Q: What does GGA-PBE give for a (110)-oriented slab of NiZn (about 8 Å thick, with Mn for the outermost Zn)?
A: The theoretical E$_{gap}$ is 0.00 eV.

Q: What does HSE06@PBE give for CsRbNa2H4O4 [Cm]?
A: The theoretical E$_{gap}$ is 4.10 eV.

Q: What does r²SCAN give for the (11$\bar{2}$0) facet of rhombohedral perovskite AlBiO$_{3}$ (5.4 Å film)?
A: The theoretical E$_{gap}$ is 2.95 eV.

Task: estimate the HSE result for Al5GaN6 [P31m].
Answer: theoretical E$_{gap}$ 5.19 eV

Q: What does GGA-PBE give for the (1 0 0) facet of PbSc$_{3}$ [I4/mmm] (6.5 Å film)?
A: The theoretical E$_{gap}$ is 0.00 eV.

Task: estimate the rSCAN result for the (0 0 1) facet of Cr3S4-type Co$_{3}$Se$_{4}$ (15.8 Å film).
Answer: theoretical E$_{gap}$ 0.00 eV

Q: What does PBE+D3(BJ) give for AlIn$_{3}$Se$_{3}$Te [P3m1]?
A: The theoretical E$_{gap}$ is 0.59 eV.

Task: estimate the GGA-PBE result for the (11$\bar{2}$0) facet of Cs$_{2}$O [R$\bar{3}$m] (10.7 Å film).
Answer: theoretical E$_{gap}$ 0.56 eV
Measurements on bulk Cs2O (R-3m) find a band gap of 2.0 eV.

Q: What does GGA-PBEsol give for the (1 0 0) facet of MoNi$_{4}$W [C2/m] (15.2 Å film)?
A: The theoretical E$_{gap}$ is 0.00 eV.

Task: estimate the HSEsol result for the (10$\bar{1}$1) facet of ilmenite FeO$_{3}$Ti [R$\bar{3}$] (8.3 Å film).
Answer: theoretical E$_{gap}$ 1.77 eV

Q: What does PW91 give for Li4TaBiNb2O12 [R3]?
A: The theoretical E$_{gap}$ is 1.87 eV.

Task: estimate the vdW-DF-cx result for the (11$\bar{2}$0) facet of Al$_{4}$As$_{2}$PSb [P3m1] (4.1 Å film).
Answer: theoretical E$_{gap}$ 1.88 eV

Q: What does GGA-PBE give for the (11$\bar{2}$0) facet of AgCuZn$_{3}$ [P3m1] (4.2 Å film)?
A: The theoretical E$_{gap}$ is 0.00 eV.

Q: What does GGA-PBE give for Ca$_{4}$Hf$_{3}$S$_{12}$Zr [Pm]?
A: The theoretical E$_{gap}$ is 0.48 eV.

Task: estimate the HSE03 result for the (11$\bar{2}$0) facet of BInNP [P3m1] (5.1 Å film).
Answer: theoretical E$_{gap}$ 0.91 eV

Q: What does HSE give for As$_{3}$Fe$_{4}$S$_{4}$Sb [P1]?
A: The theoretical E$_{gap}$ is 1.41 eV.